Calculated properties

* CoGa3Ge2Sc3 (P-62m), uniaxially strained by -1.5% along [1-100]: HSE12s mean density of states in a window of roughly ±0.2 eV centred on E_F 0.204 states/eV per atom, E_strained − E_unstrained 2.071 meV/atom, uniaxial stress σ (positive in tension) -2.624 GPa
* BCl5GeH3NSi (P2_1/m): GLLB-SC hole conductivity effective mass (directional harmonic mean) 3.278 m0
* Ga2SSn4 (C2/m): PET-OMat-S (machine-learned potential) ΔH_f -0.01 eV atom⁻¹
* Ba3HfMnO9Ti (P3m1): LDA (remark: doubtful: it includes the strain energy of another functional's geometry) ΔH_f -3.23 eV atom⁻¹